At the DFT-PBEsol level, neutral antisite In on the Ag sublattice in AgIn in P6/mmm, hexagonal (36-atom supercell, In-rich conditions) (remark: doubtful) shows a formation energy of 0.5 eV.
At the DFT-PBEsol level, neutral antisite S on the Sn sublattice in WTiSn2S8 in C2/m, monoclinic (relative to the pure elements, supercell of 24 atoms) (remark: doubtful: the cell's symmetry or starting geometry may have kept it from a lower structure) shows a formation energy of 2.0 eV.
At the r²SCAN+SOC level, a neutral vacancy on the N sublattice in Ta2WN3 in P3, trigonal (relative to the pure elements, supercell of 36 atoms) (remark: doubtful: it includes the strain energy of another functional's geometry) shows a formation energy of 1.6 eV.
According to MS0, neutral antisite Nb on the Mo sublattice in Nb2MoSi2 in P4/mbm, tetragonal (relative to the pure elements, supercell of 30 atoms) (remark: doubtful: it includes the strain energy of another functional's geometry) has a formation energy of -0.5 eV.
At the DFT-PBEsol level, a neutral vacancy on the Sn sublattice in L12 Ni3Sn in Pm-3m, cubic (32-atom supercell, Sn-rich conditions) shows a formation energy of 3.8 eV.
According to DFT (r2SCAN), a neutral Mg vacancy (13-fold site) in Mg5Rh2Pt in Pbam (32-atom cell, from the pure elements) has a formation energy of 2.4 eV.
According to DFT-PBEsol, a neutral vacancy on the Co sublattice (site 3 of 3) in V2Co3NiSi6 in R3m, rhombohedral (relative to the pure elements, supercell of 36 atoms) has a formation energy of 2.5 eV.
According to r²SCAN+rVV10, neutral antisite Al on the Sb sublattice (site 2 of 3) in GaAl5As3Sb3 in Pm, monoclinic (relative to the pure elements, supercell of 48 atoms) (remark: doubtful: it includes the strain energy of another functional's geometry) has a formation energy of 2.8 eV.
At the DFT (r2SCAN) level, neutral antisite Co on the Sn sublattice in La5CoSn in P4/mmm, tetragonal (relative to the pure elements, supercell of 28 atoms) shows a formation energy of 3.8 eV.
According to hybrid DFT (HSE06), neutral antisite Ag on the Ta sublattice in Ta2AgAl3 in P6_3/mmc, hexagonal (relative to the pure elements, supercell of 36 atoms) (remark: doubtful: it includes the strain energy of another functional's geometry) has a formation energy of 2.3 eV.
At the DFT (LDA) level, neutral antisite Zr on the Ga sublattice in Zr3GaC2 in P6_3/mmc, hexagonal (relative to the pure elements, supercell of 36 atoms) (remark: doubtful: it includes the strain energy of another functional's geometry) shows a formation energy of 1.6 eV.
At the r²SCAN+rVV10 level, a neutral H interstitial defect in ZrTi2N3 in P-3m1, trigonal (relative to the pure elements, supercell of 48 atoms) shows a formation energy of 1.8 eV.